DFT results

In4PAsSb2 (Amm2), at 1 GPa by MACE-MPA-0 (machine-learned potential) => Voigt–Reuss–Hill shear modulus 18.12 GPa, modulus of elasticity (Hill average) 48.60 GPa, Poisson's ratio ν$_{H}$ in the Hill approximation 0.341, longitudinal sound speed in the polycrystalline material 3.748 km s⁻¹, v$_{t}$ (polycrystal) 1.841 km s⁻¹, Debye temperature derived from elastic moduli 195.1 K